DFT results

Q: What does r²SCAN give for Mg on Ga's site with added H near the interface of Si3N4 on the polar faces of GaN (0.9 Å into the GaN from interface 1, the Ga face, (0001), of GaN against Si3N4) (remark: one site in one model; its depth differs with its charge; not checked against measurements)?
A: The passivation reaction energy (negative if exothermic) exchanging atoms with H2 molecules (Fermi level at mid-gap of GaN) is -1.63 eV.

Q: What does r²SCAN give for Mg on Ga's site with added H near the interface of pseudomorphic Al0.25Ga0.75N on GaN(0001) (3.7 Å into the GaN from interface 1, the Ga face, (0001), of GaN against Al0.25Ga0.75N) (remark: one site in one model; not checked against measurements)?
A: The passivation reaction energy (negative if exothermic) exchanging atoms with H2 molecules (Fermi level at mid-gap of GaN) is 0.13 eV.

Q: What does HISS give for an O vacancy with added H near the interface of SiO2 on the polar faces of 4H-SiC (model 3) (0.8 Å into the amorphous SiO2 from interface 1, the Si face, (0001), of 4H-SiC against SiO2) (remark: one site in one model; not checked against measurements)?
A: The passivation reaction energy (negative if exothermic) exchanging atoms with H2 molecules (Fermi level at mid-gap of 4H-SiC) is 0.54 eV.

Task: estimate the HISS result for an N dangling bond + H, backed by two Si, near the interface of Si₃N₄ on polar Al₀.₂₅Ga₀.₇₅N faces (1.8 Å into the amorphous Si3N4 from interface 2, the N face, (000-1), of Al0.25Ga0.75N against Si3N4) (remark: one site in one model; a lower structure may be missing; not checked against measurements).
Answer: passivation reaction energy (negative if exothermic) exchanging atoms with H2 molecules (Fermi level at mid-gap of Al0.25Ga0.75N) -2.31 eV

Q: What does r²SCAN give for C on Si's site with added H near the interface of pseudomorphic Si0.75Ge0.25 on Si(001) (3.4 Å into the Si from interface 1) (remark: one site in one model; not checked against measurements)?
A: The passivation reaction energy (negative if exothermic) exchanging atoms with H2 molecules (Fermi level at mid-gap of Si0.75Ge0.25) is 0.57 eV.

Task: estimate the HSE06 result for an O vacancy with added 2 H near the interface of amorphous HfO2 on amorphous SiO2 (1.2 Å into the amorphous HfO2 from interface 1) (remark: one site in one model; a nearby site is lower; a lower state of another sort isn't counted; a lower structure may be missing; the passivant doesn't stay bonded at the defect; not checked against measurements).
Answer: passivation reaction energy (negative if exothermic) exchanging atoms with H2 molecules (Fermi level at mid-gap of amorphous HfO2) -0.47 eV

Q: What does HSE06 give for an N vacancy with added H near the interface of Al2O3 on GaN(0001) (1.5 Å into the GaN from interface 1, the Ga face, (0001), of GaN against Al2O3) (remark: one site in one model; the defect moves or rebonds away from this site; includes a wider rearrangement of the stack; the passivant doesn't stay bonded at the defect; its depth differs with its charge; not checked against measurements)?
A: The passivation reaction energy (negative if exothermic) exchanging atoms with H2 molecules (Fermi level at mid-gap of GaN) is 0.26 eV.

Q: What does r²SCAN give for As on Ga's site with added H near the interface of Al2O3 on cation-terminated In0.5Ga0.5As(001) (9.3 Å into the In0.5Ga0.5As from interface 2, the lower cation-terminated (001) face of In0.5Ga0.5As against Al2O3) (remark: one site in one model; the passivant doesn't stay bonded at the defect; not checked against measurements)?
A: The passivation reaction energy (negative if exothermic) exchanging atoms with H2 molecules (Fermi level at mid-gap of In0.5Ga0.5As) is 0.20 eV.